Calculated properties

Q: What does PBE give for the (001) surface of CoAl2 (space group I4/mmm) (8.3 Å film)?
A: The calculated bandgap is 0.00 eV.